Calculated properties

r2SCAN meta-GGA run on amorphous In-Ga-Zn oxide (In:Ga:Zn = 3:1:1), In atom (with a share of the trapped electrons; neighbours O at 2.14, 2.27, 2.28, 2.37 and 2.38 Å; nearest metal Zn at 2.76 Å; 1.83 Å from the defect) at an O vacancy (charge 0; the missing O was bonded to 2 In and 2 Zn; nearest metals Zn at 1.6 Å, Zn at 1.8 Å, In at 1.8 Å, In at 2.5 Å and Zn at 3.7 Å) (remark: such values missed their lab check, which had only other elements; a learned potential made the glass) finished: ¹¹⁵In NMR quadrupolar coupling parameter C_Q = 165 MHz, asymmetry parameter η of the electric field gradient tensor = 0.35
PBE0-D3(BJ) on r2SCAN+rVV10 geometries run on non-crystalline GeSe2, reaction Ge-Se + NH3 → Ge-NH2 + H-Se of one molecule with one Ge-Se bond, scission of a representative 2.4 Å bond, with 4 Se around the attacked germanium and 2 Ge subtending 101° at the leaving selenium (remark: not checked against measurements; a learned potential made the glass) finished: relative energy ΔE of the reactant complex (free gas + empty glass = 0) = 0.44 eV
r2SCAN meta-GGA run on indium zinc oxide (amorphous, 1 In per 5 Zn), Zn atom (bonded to 4 O; 3.28 Å from the defect) at an O vacancy holding two H (charge +2; as one H on metal and a hydroxyl; the missing O was bonded to 2 In and 2 Zn; nearest metals Zn at 1.9 Å, Zn at 1.9 Å, In at 2.6 Å, In at 2.9 Å and Zn at 3.3 Å) (remark: such values missed their lab check; a learned potential made the glass) finished: ⁶⁷Zn quadrupolar coupling constant C_Q = 14.7 MHz, asymmetry parameter η of the electric field gradient tensor = 0.38
GGA-PBEsol run on otherwise H-passivated (110) surface of Si, band of the bend of SiH bonded to three Si (4 modes per cell) beside the reacting site before the step PH3(g) → PH2* + H* (at two bonded surface atoms (bare Ge and bare Ge)), 1.3 nm² surface cell (remark: not checked against measurements) finished: IIR per cell (E ⊥ surface) = 1.5 km/mol
PBEsol on HSE06 geometries run on GaP, nitrogen-hydrogen pair (N_P–H_i), charge 0, spin 1/2, about C3v symmetry, nucleus: N with 1 H at 1.04 Å and 3 Ga at 2.03 Å, part of the defect, 3.16 Å from the atom with the most spin finished: a_iso(¹⁴N) = 59.5 MHz, ¹⁴N anisotropic hyperfine constant b (A∥ = a + 2b) = 3.45 MHz, ¹⁴N nuclear quadrupole coupling constant = -0.01 MHz, Voronoi spin population of the atom = 0.071 electrons
HSE06-D3//r2SCAN+rVV10 run on HfCp(NMe2)3 adsorbed on α-cristobalite SiO2(101) with 4.9 F per nm², adsorbed as the whole molecule, 0.61 per square nanometre (remark: not checked against measurements) finished: adsorption energy (negative if bound) = -0.68 eV
transition-state theory on r2SCAN+rVV10 with RPBE's prefactor run on single Au adatom at a close-packed step of Ni(100) (remark: this method missed its lab check on barriers) finished: jump rate per path over the step edge to the lower terrace at 25 °C = 0.00012 s⁻¹, jump rate per path over the step edge to the lower terrace at 100 °C = 0.21 s⁻¹, jump rate per path over the step edge to the lower terrace at 250 °C = 1000 s⁻¹, jump rate per path over the step edge to the lower terrace at 400 °C = 120000 s⁻¹
RPBE ΔSCF on r2SCAN+rVV10 geometries run on adsorbate-free Mo(110), C atom (bonded to 3 H and Pt) of intact adsorbed Pt(MeCp)Me3, surface coverage 0.89 nm⁻² (remark: not checked against measurements; partly dissociated, with a bond stretched by over 18%) finished: C 1s XPS chemical shift vs. C bonded to 3 H and Pt in gas-phase (MeCp)PtMe3 (adsorbate-free surface work function added) = -1.18 eV
HSE06 hybrid DFT run on Si vacancy with added 4 H near the interface of HfO2 on Si(001), in the silicon, 3.1 Å away from interface 1 with HfO2, top (001) face (remark: one site in one model; includes a wider rearrangement of the stack; its rebonding leaves an atom further out short of a bond; not checked against measurements) finished: dissociation energy into 4 free H atoms, Fermi level at midgap of Si = 11.15 eV
ωB97M-V//ωB97X-D3(BJ) run on the gas-phase protolysis Ni(CH2CHCH2)Cp + PH3 → Ni(CH2CHCH2)(PH2) + CpH (remark: this method missed its lab check on transition metals' reaction enthalpies) finished: enthalpy change from reactants to products at 298 K = 137.3 kJ/mol, ΔGr at 1 bar and 100 °C = 122.0 kJ/mol, ΔGr at 1 bar and 200 °C = 117.7 kJ/mol, ΔGr at 1 bar and 300 °C = 113.4 kJ/mol, ΔGr at 1 bar and 400 °C = 109.0 kJ/mol
TASK on r2SCAN geometries run on MgZnO2 in space group Pmc2₁ doped to 1.3×10²¹ cm⁻³ with Zr on the Mg sublattice (6.25% of sites), neutral dopants arranged periodically in an ordered alloy, fixed undoped r2SCAN cell, without spin-orbit interaction (remark: not checked against measurements) finished: ε̄ − EV of the second-lowest Zr d level in the conduction band = 6.56 eV, second-lowest Zr d resonant band minimum in the conduction band relative to the VBM = 6.26 eV, top of the second-lowest Zr d-derived conduction-band level, measured from the valence band maximum = 6.87 eV, occupancy of the next-lowest Zr d level in the conduction band = 0.0 %, fraction of the second-lowest Zr d conduction-band state localized on Zr = 46 %
RPBE//r2SCAN+rVV10 run on β-Si3N4(0001) surface with 6.0 NH2/nm² and 6.0 NH/nm², reaction N-H* + Ti(OEt)4 → N-Ti(OEt)3* + EtOH (first ligand exchange), cell area 1.50 nm² (remark: r2SCAN+rVV10 missed its lab check on barriers) finished: barrier height ΔE‡ referenced to the adsorbed reactant state = 0.84 eV, relative energy of the TS (separated reactants = 0) = 1.45 eV, backward activation energy from the adsorbed product complex = 0.24 eV, overall kinetic barrier (largest E_later − E_earlier over all pairs of states, counting desorption) = 1.45 eV